1. C$_5$H$_9$NO$_3$S in P-1, no. 2: r2SCAN+rVV10 m$_e$* (27° from [1−10]) 3.5 m0, m$_e$* (8° from [111]) 4.3 m0, m$_e$* (15° from [11−1]) 12 m0
2. Fr2PbBr2Cl2 in I4/mmm: r2SCAN+rVV10 m$_n$* parallel to the (001) plane 0.28 m0, electron effective mass along the c axis 3.2 m0
3. NaNiPS4 in I4/mcm: r²SCAN m$_n$* parallel to the (001) plane 1.4 m0, electron effective mass along the c axis 0.55 m0
4. MnFeF$_5$ in C2/c, no. 15: r2SCAN+U electron effective mass along the c axis 6.2 m0, electron effective mass along b 45 m0